{"compound": "rhombohedral perovskite LaAlO3", "system": "Ga_i migration, path: the lowest for long-range travel, charge +1", "method": "GGA-PBEsol", "remark": "rough, as the host's stress is far from linear; a rival form or path lies close; not checked against measurements", "ΔVm (> 0 if the migration barrier rises under compression) [Å^3]": 4.8, "strain derivative of the migration barrier for biaxial strain in the (001) plane (tensile positive) [meV/%]": -127, "lowest (signed) strain coefficient of the migration energy among orientations, under uniaxial tension along [100] [meV/%]": -59, "largest (most positive) strain coefficient of the migration energy among orientations, under uniaxial tension along [100] [meV/%]": 56}
{"compound": "wurtzite BeO", "space_group": "P63mc, hexagonal", "system": "diffusion of oxygen-site carbon via oxygen vacancies, path: the lowest for long-range travel within one plane, charge -2", "method": "GGA-PBEsol", "remark": "a rival form or path lies close; not checked against measurements", "ΔVm (> 0 if the migration barrier rises under compression) [Å^3]": 6.2, "strain derivative of the migration barrier for biaxial strain in the (001) plane (tensile positive) [meV/%]": -149, "lowest (signed) strain coefficient of the migration energy among orientations, under uniaxial tension along [100] [meV/%]": -135, "largest (most positive) strain coefficient of the migration energy among orientations, under uniaxial tension along [100] [meV/%]": 4}